Computed values

Compound, Space group, Case, Functional, Remark, Result
zinc-blende SiGe, F-43m, "C on Si's site next to a vacancy of Si, an ordered alloy, charge +1, Cs symmetry, local vibrational mode: the highest of 3", RPBE at r2SCAN's lattice, the cell may be too small; may depend on the cell's size and k-points, vibrational frequency in the harmonic approximation 529 1/cm
ferroelectric orthorhombic hafnium(IV) oxide, -, "O_{i}-O_{i} pair, charge +2, at a 3-fold site of O, C1 symmetry, local vibrational mode: the highest of 3, mainly a stretch of O-O", RPBE at r2SCAN's lattice, "its lab check passed, but had no case like this", vibrational frequency in the harmonic approximation 923 1/cm
H-passivated Ge(100)-2×1 surface made up of H–Ge–Ge–H dimers, -, "band of the rock of CH3 bonded to N (mixed with the N-C stretch of CH2 bonded to C and N; the higher in wavenumber of 2 such; 2 modes per cell) at the reacting site after the step Ge-H* + Hf(NEtMe)4 → Ge-Hf(NEtMe)3* + HNEtMe, supercell cross-section 1.3 nm²", rev-vdW-DF2, the product may have lower forms, intensity-weighted ⟨ν̃_harm⟩ 1218 1/cm
OH-terminated α-cristobalite SiO2(101) with 4.9 single Si-OH groups per nm², -, "band of the torsion of OH bonded to Si (one mode per cell) at the reacting site after the step O-H* + Hf(NEt2)4 → O-Hf(NEt2)3* + HNEt2, supercell cross-section 1.6 nm²", r2SCAN+rVV10, such values missed their lab check in r2SCAN+rVV10; the product may have lower forms, vibrational frequency in the harmonic approximation 987 1/cm
amorphous InGaZnO4 with 6.9 OH per nm², -, "band of the umbrella of SiH3 bonded to O (mixed with the antisymmetric deformation of SiH3 bonded to O; one mode per cell) at the reacting site before the step O-SiH3* + H2O → O-SiH2(OH)* + H2 (earlier: SiH3(NiPr2) binds at O-H and loses NiPr2 as HNiPr2), 1.2 nm² cell", PBEsol, "such values missed their lab check in r2SCAN+rVV10; one small patch, and a learned potential made the glass", vibrational frequency in the harmonic approximation 927 1/cm
"NH2/NH-terminated β-Si3N4(0001) (6.0 NH2 nm⁻², 6.0 NH nm⁻²)", -, "band of the rock of NH2 bonded to Hf (one mode per cell) at the reacting site after the step N-Hf(NH2)(NEtMe)2* + NH3 → N-Hf(NH2)2(NEtMe)* + HNEtMe (earlier: Hf(NEtMe)4 binds at N-H and loses NEtMe as HNEtMe, then NH3 replaces the grafted group's NEtMe with NH2, releasing HNEtMe), supercell cross-section 1.5 nm²", rev-vdW-DF2, "such values missed their lab check in r2SCAN+rVV10; the product may have lower forms; less sure, as it couples to atoms that were held", vibrational frequency in the harmonic approximation 498 1/cm
bare Ir(111), -, "band of the rock of CH3 bonded to N (the 4th highest in wavenumber of 4 such; 5 modes per cell) at the reacting site after the step Hf(NMe2)4 → Hf(NMe2)3* + NMe2*, 1.0 nm² cell", rev-vdW-DF2, such values missed their lab check in r2SCAN+rVV10; the product may have lower forms, intensity-weighted ⟨ν̃_harm⟩ 1047 1/cm
4H-carborundum, -, "defect pair of C on the Si site and vanadium replacing Si, 4H polytype, charge +1, Cs symmetry, local vibrational mode: the highest of 6 found about its light atoms, mostly of atoms other than the defect's C, in a phonon gap", PBEsol at r2SCAN's lattice, "its lab check passed, but had no case like this; the defect has a further local mode, which wasn't calculated", vibrational frequency in the harmonic approximation 697 1/cm
"α-Al2O3(0001) (hydroxylated, bridging OH: 15.3 nm⁻²)", -, "band of the O-H stretch of hydrogen-bonded OH bonded to two Al (the higher in wavenumber of 2 such; one mode per cell) at the reacting site before the step O-SiMe3* + ZnEt2 → O-ZnEt* + SiMe3Et (earlier: SiMe3(NMe2) binds at O-H and loses NMe2 as HNMe2), supercell cross-section 1.4 nm²", PBEsol, such values missed their lab check in r2SCAN+rVV10, vibrational frequency in the harmonic approximation 3674 1/cm
zinc-blende AlAs, F-43m, "Be on Al's site next to a vacancy of As, charge -1, Cs symmetry, local vibrational mode: the 3rd highest of 3, in a phonon gap", HSE06 at r2SCAN's lattice, "its lab check passed, but had no case like this", "harmonic mode frequency ω (64-site supercell, Brillouin zone sampled at one point) 289 1/cm"
2H-tungsten(IV) sulfide, "P63/mmc, no. 194", "Nb_{W}-H_{i} pair, 2H polytype, at the measured lattice, charge 0, C2v symmetry, local vibrational mode: the 3rd highest of 5", HSE06, -, vibrational frequency in the harmonic approximation 741 1/cm
calcium difluoride, "Fm-3m, no. 225", "Na_{Ca}-H_{i} pair, charge 0, C2v symmetry, local vibrational mode: the 2nd highest of 4, a bend or wag of H across its bonds to F and F", PBEsol at r2SCAN's lattice, -, vibrational frequency in the harmonic approximation 1478 1/cm